Rb4U3O8(AsO4)2 [P21/m] / r2SCAN+rVV10 / total magnetic moment per atom: 0.00 μB/atom
ilmenite lithium metaniobate, (0001) face / r²SCAN / surface energy: 0.33 J/m^2
Er₆MnTe₂ [P6̄2m, hexagonal] / r²SCAN (remark: 4f moments left out) / total magnetic moment per atom: 0.11 μB/atom
Sc₅MgCo₄ [P4/mmm, tetragonal] / r²SCAN / r2SCAN saturation magnetization μ_0M_s: 0.10 T